{"compound": "ordered ZrS0.5SeTe0.5", "space_group": "No. 6", "system": "2D sheet, layer count 2", "method": "PBE+D3(BJ)", "average nearest-neighbor distance [Å]": 2.651, "vertical height h between the lowest and highest atoms [Å]": 9.807, "mean interlayer d-spacing [Å]": 6.277}
{"compound": "FeNiB2", "system": "(010)-cut slab, thickness t ≈ 7 Å (ordered-cell indices), Pd substitution at the outermost Fe sites", "method": "PBE+rVV10L", "work function [eV]": 4.9}
{"compound": "CdZn2S3(1 0 0) surface", "space_group": "No. 119", "system": "3.9 Å slab", "method": "DFT (PBE)", "average nearest-neighbor distance [Å]": 2.306, "slab thickness d between the centres of the outermost atoms [Å]": 2.356, "minimum distance between any two atoms [Å]": 2.264}
{"compound": "ordered VSSe0.5Te0.5", "space_group": "No. 156", "system": "neutral vacant sulfur site (Va_{S}) (site 3 of 4), 36-atom simulation cell", "method": "PBE+D3(BJ)", "DOS near E_F (about ±0.4 eV) [states/eV per atom]": 0.666, "spin polarization around the Fermi energy [%]": -18.44, "total spin moment m_s of the cell [μB]": 6.971, "maximum local spin moment [μB]": 0.757}